DFT results

CoGeLa2N (space group P2_1/m)
functional: r2SCAN meta-GGA
incompressibility: 79 GPa

Bi2Po4Sn (space group R-3m)
functional: HSE06 hybrid DFT
calculated E_g (with SOC): 0.00 eV